{"compound": "reaction Ru(cymene)(chd)* → Ru(chd)* + cymene* on Ru(0001) precovered with 0.6 cymene per nm²", "system": "1.59 nm² cell, chd: 1,3-cyclohexadiene, cymene: p-cymene", "method": "RPBE//rev-vdW-DF2", "remark": "the barrier may be too high, as the path starts above the reactants' lowest state; any barrier to entering the layer is left out", "energy of the transition state relative to the gas-phase reactant [eV]": 2.42}
{"compound": "elementary step MoO2Br2* → MoOBr2* + O* on Br-covered Mo(110) with 3.6 preadsorbed Br atoms per nm²", "system": "lateral cell area: 1.12 nm²", "method": "r2SCAN+rVV10//rev-vdW-DF2", "remark": "the same calculation in rev-vdW-DF2 missed its lab check on clean surfaces' barriers; the layer rearranges into a higher form than its reference, and a lower one may exist", "energy of the transition state relative to the gas-phase reactant [eV]": -4.67, "energy of the transition state less that on the clean surface, both relative to the gas [eV]": 1.04}